DFT results

We ran r2SCAN on In2TeO6 (indium tellurate) [P4_2/mnm] and found that its calculated direct band gap is 1.36 eV. We ran r2SCAN on BeGaBO4 [I2_12_12_1] and found that its atomic volume is 8.2 Å³/atom.